DFT results

Rb3KU2Te6 (C2/m) was studied in r2SCAN+rVV10, where its E$_{hull}$ equals 17 meV atom⁻¹, its crystal binding energy relative to isolated atoms equals 3.74 eV atom⁻¹ and its crystallographic density D$_x$ equals 5.35 g/cm³.
MgIr2Al2 (P4/mbm) was studied in r²SCAN, where its R at λ = 450 nm equals 53 %, its R at λ = 550 nm equals 53 %, its R at λ = 633 nm equals 54 % and its R at λ = 650 nm equals 54 %.
Within r2SCAN+SOC, C$_{11}$H$_{16}$N$_2$O$_2$SiW (#2) is found to have a valence-band spin-splitting energy of 0.00 meV, a spin-splitting parameter α of the valence band of 0.00 eV Å, a magnitude of the conduction-band spin splitting of 0.00 meV and a CB spin-splitting coefficient α of 0.00 eV Å.
Within r²SCAN, Ir$_4$CaSi$_2$ (#136) is found to have a resistivity–mean free path product along the worst axis of 25.4 ×10⁻¹⁶ Ω m².
Within r²SCAN, Ga$_2$Pd$_3$Sr (#191) is found to have an unscreened Drude plasma frequency ħω_p of 5.01 eV, a lowest bare plasma energy over all polarisations of 2.57 eV, a lowest plasmon energy of 12.52 eV, a localised surface plasmon Q factor (−ε$_1$/ε$_2$) for 633 nm light of 0.65, a solar absorptance of an opaque sample of 37 % and a visible transmittance T$_{vis}$ at a film thickness of 10 nm of 37 %.
Pd4Pt5Ge4 (I4/m) was studied in r²SCAN, where its per-atom electron population of the occupied Ge(4p) states equals 2.7 and its E$_F$-referenced center of mass of the occupied Ge 4p partial DOS equals -5.04 eV.
Within r²SCAN, AlNi$_{14}$Sb (#123) is found to have a plasma frequency of 3.63 eV, a v$_F$,rms of 2.24 ×10⁵ m/s, a figure of merit ρ$_{0λ}$ of 11.3 ×10⁻¹⁶ Ω m², a ħω_p,min of 3.40 eV, a maximum plasma frequency of 3.74 eV and a resistivity × MFP along the best axis of 10.9 ×10⁻¹⁶ Ω m².
ordered Zr$_{0.5}$Ti$_{0.5}$Mo$_7$ (#65) was studied in r²SCAN, where its N_4d(E$_F$) of Zr in states/(eV·Zr atom) equals 0.27, its N_3d(E$_F$) of Ti in states/(eV·Ti atom) equals 0.40 and its N_4d(E$_F$) of Mo in states/(eV·Mo atom) equals 0.42.
TiCuRbSe$_2$S (#63) was studied in r²SCAN, where its d$_{NN}$(Cu–S) equals 2.27 Å, its d$_{NN}$(Cu–Se) equals 2.36 Å, its d$_{NN}$(Ti–S) equals 2.56 Å and its d$_{NN}$(Rb–S) equals 3.38 Å.
NbCoSe$_4$ (#31) was studied in r2SCAN+rVV10, where its per-atom electron population of the occupied Co(3d) states equals 7.7, its E$_F$-referenced center of mass of the occupied Co 3d partial DOS equals -2.11 eV, its per-atom electron population of the occupied Nb(4d) states equals 4.1, its per-atom electron population of the occupied Se(4p) states equals 4.3 and its E$_F$-referenced center of mass of the occupied Se 4p partial DOS equals -3.38 eV.
Na2VPN4 (I-4) was studied in HSE, where its calculated lowest direct bandgap equals 3.19 eV and its calculated electronic band gap E$_g$ with SOC included equals 3.13 eV.
Within r²SCAN, Al$_6$CrLi (#123) is found to have a DOS at E$_F$ of 0.22 per eV per atom.